Formula & Case & Method & Remark & Smallest bonded O–Hf distance [Å] & Longest O–Hf bond [Å] & Oxygen–silicon bond distance to the adsorbate [Å] \\
\hline
hydroxylated monoclinic HfO2(-111), with 2.3 terminal OH and 2.3 bridging OH per nm² & surface O atom (bonded to 2 Hf, and to Si of the adsorbate; 0.6 Å below the adsorbate-free surface's top heavy atom) beside intact adsorbed (3-aminopropyl)triethoxysilane, coverage 0.76 per nm² & r2SCAN+rVV10 & partly dissociated, with a bond stretched by over 18%; a bond of the surface opens & 2.11 & 2.22 & 1.68 \\